First-principles data

Compound & Symmetry & Case & Method & Remark & Result \\
\hline
In2Ag3Ni & P-3m1 & - & r²SCAN & - & DOS within ~0.2 eV of EF 0.318 states/eV per atom \\
PtVGe & P21/m & ε_biax = +3% in the (100) plane & HSE & - & DOS within ~0.2 eV of EF 0.369 states/eV per atom; strain energy per atom 21.49 meV atom⁻¹; average in-plane stress (tensile positive) 7.455 GPa \\
Ir2ZrSc & P4/mmm & - & OFR2 & - & DOS within ~0.2 eV of EF 0.536 states/eV per atom; average Fermi velocity 4.562 10⁵ m/s \\
VZrHf2N4 & P3m1 & - & mBEEF & - & DOS within ~0.2 eV of EF 0.468 states/eV per atom \\
Al2TiSi & Cmcm & in the ZrAl2Si lattice & SCAN & - & DOS within ~0.2 eV of EF 0.311 states/eV per atom \\
RuMnP4 & P2/m & - & TM & - & DOS within ~0.2 eV of EF 0.299 states/eV per atom; spin polarisation near the Fermi level -99.29 %; largest atomic spin magnetic moment 1.088 Bohr magnetons \\
Ir7Ag & P4/mmm & - & WC & - & DOS within ~0.2 eV of EF 0.877 states/eV per atom \\
C15 V2Ta & - & - & DFT-LDA & - & DOS within ~0.2 eV of EF 1.416 states/eV per atom \\
Ga2MnBaGe & P4/mmm & ε_biax = -1.2% in the (100) plane & revTPSS & - & DOS within ~0.2 eV of EF 0.398 states/eV per atom \\
MoZn3 & Pmm2 & on the lattice of MoPd3 & r²SCAN+rVV10 & - & DOS within ~0.2 eV of EF 0.350 states/eV per atom; average Fermi velocity 4.374 10⁵ m/s \\
ordered Ni2Ge0.5Si0.5 & P4/mmm & - & r²SCAN+rVV10 & - & DOS within ~0.2 eV of EF 0.363 states/eV per atom \\
Mn2GaB6 & R-3m & on the lattice of Al2GaB6 & WC & - & DOS within ~0.2 eV of EF 0.417 states/eV per atom; spin polarisation near the Fermi level 62.32 %; largest atomic spin magnetic moment 2.622 Bohr magnetons \\
SnAuPdSc & F-43m & - & GGA-PBEsol & - & DOS within ~0.2 eV of EF 0.408 states/eV per atom; average Fermi velocity 6.420 10⁵ m/s; elastic stiffness constant C11 127.4 GPa; elastic stiffness constant C12 128.8 GPa; elastic stiffness constant C44 55.73 GPa; free-carrier plasma energy averaged over all directions 5.097 eV \\
AlV & Cm & - & r²SCAN & - & DOS within ~0.2 eV of EF 0.714 states/eV per atom; free-carrier plasma energy averaged over all directions 2.676 eV; orientationally averaged ρλ figure of merit 17.95 10⁻¹⁶ Ω m² \\
RuRh2Ta & P4/mmm & - & GGA-PBEsol & - & DOS within ~0.2 eV of EF 0.779 states/eV per atom; average Fermi velocity 4.740 10⁵ m/s; VRH shear modulus G 164.6 GPa; VRH-averaged elastic modulus E 417.0 GPa; elastic stiffness constant C11 435.4 GPa; elastic stiffness constant C12 241.4 GPa \\
CdSn4Te5 & I4/m & - & HSE & - & DOS within ~0.2 eV of EF 0.080 states/eV per atom; VRH shear modulus G 24.17 GPa; VRH-averaged elastic modulus E 61.31 GPa; Poisson's ratio (Hill) 0.269; isotropic aggregate VP 3.425 km s⁻¹; isotropic aggregate VS 1.927 km s⁻¹ \\
HfTaNbCu & F-43m & - & OFR2 & - & DOS within ~0.2 eV of EF 0.811 states/eV per atom; average Fermi velocity 3.563 10⁵ m/s \\
Pd2CaSb & R-3m & in the SrPd2Sb lattice & BEEF-vdW & - & DOS within ~0.2 eV of EF 0.473 states/eV per atom; average Fermi velocity 5.787 10⁵ m/s \\
La2BCl & R-3m & - & GGA-PBEsol & - & DOS within ~0.2 eV of EF 0.898 states/eV per atom; average Fermi velocity 1.875 10⁵ m/s; VRH shear modulus G 29.70 GPa; VRH-averaged elastic modulus E 75.75 GPa; elastic stiffness constant C11 108.4 GPa; elastic stiffness constant C12 40.67 GPa \\
FeNb3 & Fm-3m & - & mBEEF & doubtful: a missing or small moment may come from starting with too little spin, or none & DOS within ~0.2 eV of EF 0.780 states/eV per atom; average Fermi velocity 3.905 10⁵ m/s \\
Ni2Ru2Mo & I4mm & shear strain of +4.5% between the [001] and [110] directions & HSE & - & DOS within ~0.2 eV of EF 0.804 states/eV per atom; strain energy per atom 14.51 meV atom⁻¹; τ 8.170 GPa \\
BaAgGa6 & P4/mmm & - & r²SCAN & - & DOS within ~0.2 eV of EF 0.266 states/eV per atom \\
HfZrCN & Pmn21 & - & HSE & - & DOS within ~0.2 eV of EF 0.164 states/eV per atom \\
WCsBr6 & R-3m & ε_biax = +3% in the (0001) plane & GGA-PBEsol & - & DOS within ~0.2 eV of EF 1.295 states/eV per atom; strain energy per atom 3.540 meV atom⁻¹; average in-plane stress (tensile positive) 0.445 GPa \\
Al3Pt2 & P-3m1 & - & r²SCAN+D3(BJ) & - & DOS within ~0.2 eV of EF 0.163 states/eV per atom; free-carrier plasma energy averaged over all directions 5.575 eV; ωp (basal plane) 6.109 eV; ωp ∥ c 4.312 eV; orientationally averaged ρλ figure of merit 17.14 10⁻¹⁶ Ω m²; ρ0λ within the basal plane 14.26 10⁻¹⁶ Ω m² \\
Ca2AgSi & Fm-3m & - & vdW-DF-cx & - & DOS within ~0.2 eV of EF 0.428 states/eV per atom; average Fermi velocity 5.292 10⁵ m/s \\
Pd2VTiSi4 & P4/mmm & - & HSE & doubtful: the cells may be in different spin or electronic states, so their differences needn't come from the stated change & DOS within ~0.2 eV of EF 0.457 states/eV per atom \\
CdLiCs2F6 & I4/mmm & - & GGA-PBEsol & doubtful: the average over energy may be far from the value at the Fermi level itself, and can even change the other way & DOS within ~0.2 eV of EF 0.846 states/eV per atom \\
WLuBa2O6 & C2/m & - & MS-B86bl & - & DOS within ~0.2 eV of EF 0.310 states/eV per atom \\
1T-NbSe2 & - & - & DFT-LDA & - & DOS within ~0.2 eV of EF 0.640 states/eV per atom; average Fermi velocity 4.343 10⁵ m/s \\
V2TiC & Cmcm & - & r²SCAN & - & DOS within ~0.2 eV of EF 0.655 states/eV per atom \\
hcp Ru & - & uniaxial strain ε = +2% along [1-100] & LDA (VWN)+SOC & - & DOS within ~0.2 eV of EF 0.816 states/eV per atom; average Fermi velocity 6.384 10⁵ m/s \\